LDA run on Mg4Zr5 (space group No. 139), (100)-oriented surface, 18.8 Å thick finished: mean density of states in a window of roughly ±0.2 eV centred on EF = 1.188 states/eV per atom
HSE03 run on Au2Cu3In (space group No. 189), (10-10)-oriented surface, 17.0 Å thick (remark: doubtful: it includes the strain energy of another functional's geometry) finished: specific surface energy = 1.0 J/m^2